Computed values

r2SCAN+rVV10 predicts that the band of the Ge-H stretch of GeH bonded to three Si (one mode per cell) at the reacting site before the step Cl* + H* → HCl(g) (at two bonded surface atoms (Si-Cl and Ge-H)) on otherwise H-covered Si(110) (1.3 nm² cell) has a mean bond distance of the stretching bonds of 1.540 Å and a Cartesian spring constant between the bonded atoms along the internuclear axis of 14.9 eV/Å².

rev-vdW-DF2 predicts that the band of the C-H stretch of CH bonded to two C and Hf (8 modes per cell) at the reacting site after the step O-H* + Hf(MeCp)2Me(OMe) → O-Hf(MeCp)2(OMe)* + CH4 on OH-terminated α-cristobalite SiO2(101) with 4.9 single Si-OH groups per nm² (1.6 nm² cell) (remark: the product may have lower forms) has a mean bond distance of the stretching bonds of 1.089 Å.